Simulation summary

* C11H14N4O9Zn (space group P-1): r2SCAN + spin-orbit coupling spin-orbit-induced spin splitting in the valence band 0.00 meV, k-linear spin-splitting coefficient of the valence band 0.00 eV Å, conduction-band spin splitting 0.00 meV, spin-splitting coefficient αCB 0.00 eV Å
* Na2TiCl6 (space group R-3): r2SCAN + spin-orbit coupling spin-orbit-induced spin splitting in the valence band 0.00 meV, k-linear spin-splitting coefficient of the valence band 0.00 eV Å, conduction-band spin splitting 0.00 meV, spin-splitting coefficient αCB 0.00 eV Å
* HgCdBr4 (space group P-4m2): r2SCAN + spin-orbit coupling spin-orbit-induced spin splitting in the valence band 5 meV, k-linear spin-splitting coefficient of the valence band 0.17 eV Å, conduction-band spin splitting 0.00 meV, spin-splitting coefficient αCB 0.08 eV Å
* MgMoO4·H2O (space group P-1): r2SCAN + spin-orbit coupling spin-orbit-induced spin splitting in the valence band 0.00 meV, k-linear spin-splitting coefficient of the valence band 0.00 eV Å, conduction-band spin splitting 0.00 meV, spin-splitting coefficient αCB 0.00 eV Å
* (H3S)(BF4) (space group P-1): r2SCAN + spin-orbit coupling spin-orbit-induced spin splitting in the valence band 0.00 meV, k-linear spin-splitting coefficient of the valence band 0.00 eV Å, conduction-band spin splitting 0.00 meV, spin-splitting coefficient αCB 0.00 eV Å
* NaCN2H (space group Pbcm): r2SCAN + spin-orbit coupling spin-orbit-induced spin splitting in the valence band 0.00 meV, k-linear spin-splitting coefficient of the valence band 0.00 eV Å, conduction-band spin splitting 0.00 meV, spin-splitting coefficient αCB 0.00 eV Å
* rhombohedral NaNbO3 (space group R3c): r2SCAN + spin-orbit coupling spin-orbit-induced spin splitting in the valence band 0.00 meV, conduction-band spin splitting 33 meV, spin-splitting coefficient αCB 0.09 eV Å
* clinopyroxene-type LiVO3: r2SCAN + spin-orbit coupling spin-orbit-induced spin splitting in the valence band 0.00 meV, k-linear spin-splitting coefficient of the valence band 0.00 eV Å, conduction-band spin splitting 0.00 meV, spin-splitting coefficient αCB 0.00 eV Å
* RbNaPb2As2 (space group P3m1): r2SCAN + spin-orbit coupling spin-orbit-induced spin splitting in the valence band 130 meV, conduction-band spin splitting 240 meV, spin-splitting coefficient αCB 2.0 eV Å
* Fr6BaF8 (space group Fm-3m): r2SCAN + spin-orbit coupling spin-orbit-induced spin splitting in the valence band 0.00 meV, k-linear spin-splitting coefficient of the valence band 0.00 eV Å, conduction-band spin splitting 0.00 meV, spin-splitting coefficient αCB 0.00 eV Å
* CdCN3H6I3 (space group Cc): r2SCAN + spin-orbit coupling spin-orbit-induced spin splitting in the valence band 34 meV, k-linear spin-splitting coefficient of the valence band 0.28 eV Å, conduction-band spin splitting 0.00 meV, spin-splitting coefficient αCB 0.14 eV Å
* Sc2S2ICl (space group Pmm2): r2SCAN + spin-orbit coupling spin-orbit-induced spin splitting in the valence band 0.00 meV, conduction-band spin splitting 4 meV